Simulation summary

crystal & symmetry & case & theory & result \\
\hline
monoclinic CdCu$_{2}$S$_{2}$Se$_{2}$Si & C2, monoclinic & substitutional Ga impurity at the Cd site, 1 out of 4 & DFT-PBEsol & substitution energy 0.73 eV \\
LiNbO3-type O$_{3}$TiZn & R3c, rhombohedral & - & DFT-HSE06 & volume 10.3 Å³/atom \\
monoclinic IrPdSi$_{2}$ & P2$_{1}$/m, monoclinic & (001) face, film 12.1 angstroms in thickness & DFT-PBEsol & density of states within about 0.2 eV of the Fermi level 0.332 states/eV per atom \\
hexagonal Au$_{4}$SrZn$_{6}$ & P-6m2, hexagonal & neutral Zn vacancy defect (11-fold site), supercell of 33 atoms & DFT-PBEsol & density of states within about 0.4 eV of the Fermi level 0.348 states/eV per atom \\